| crystal | system | method | remark | min(apc, bpc, cpc) [Å] | length of the middle pseudocubic axis [Å] | longest pseudocubic lattice parameter [Å] |
|---|---|---|---|---|---|---|
| P42/nmc tetragonal modification of ZrO2 | clamped to the polar phase's (001) plane at -3% biaxial strain, in its own lowest orientation | r2SCAN | not checked against measurements | 4.920 | 5.127 | 5.269 |
| antipolar Pbca phase of Hf0.5Zr0.5O2 with La substituted on 6.25% of the cation sites and 1.56% of the O sites vacant for charge compensation | clamped to the polar phase's (001) plane at +2% biaxial strain, in its own lowest orientation, one quasi-random Hf15Zr15La2O63 cell | LDA | not checked against measurements | 4.919 | 5.123 | 5.330 |
| antipolar orthorhombic (Pbca) HfO2 with Zr on 25% of the cation sites, with the dopants filling adjacent cation planes in turn, normal to the polar phase's b axis | stress-free, Hf24Zr8O64 cell | r2SCAN | - | 5.016 | 5.071 | 5.239 |
| P21/c HfO2 co-doped with 12.5% La and 6.25% Ti on the cation sublattice, charge-compensated by vacancies on 3.12% of O sites | stress-free, one quasi-random Hf26La4Ti2O62 cell | PBEsol | not checked against measurements | 5.145 | 5.198 | 5.322 |
| antipolar Pbca phase of ZrO2 with Ca substituted on 3.12% of the cation sites and 1.56% of the O sites vacant for charge compensation | clamped to the polar phase's (111) plane at 0% biaxial strain, in its own lowest orientation, one quasi-random Zr31CaO63 cell | r2SCAN+rVV10 | not checked against measurements | 5.049 | 5.105 | 5.272 |
| O-deficient, Be-doped monoclinic ZrO2 (P21/c), 3.12% of cation sites holding Be and 1.56% of O sites empty for charge neutrality | stress-free, one quasi-random Zr31BeO63 cell | r2SCAN | not checked against measurements | 5.145 | 5.216 | 5.335 |
| tetragonal (P42/nmc) HfO2 with Ce on 6.25% of the cation sites, the dopants occupying adjacent cation planes in turn, normal to the b axis of the polar phase | stress-free, Hf30Ce2O64 cell | PBEsol | - | 5.068 | 5.069 | 5.182 |
| Pbca HfO2 with 12.5% Mo on the cation sublattice and 6.25% of the cation sites left vacant for charge compensation | stress-free, one quasi-random Hf26Mo4O64 cell | LDA | not checked against measurements | 4.904 | 4.990 | 5.159 |